Computed values

We ran PBEsol on the band of the O-H stretch of hydrogen-bonded OH bonded to Si (the higher in wavenumber of 2 such; one mode per cell) at the reacting site before the step O-H* + O-MoCl4* → (O)2MoCl3* + HCl (earlier: MoCl5 binds at O-H and loses Cl as HCl) on amorphous SiO2 with 4.1 OH per nm² (1.5 nm² cell) (remark: one small patch, and a learned potential made the glass) and found that its avg. bond length (stretching bonds) is 0.983 Å.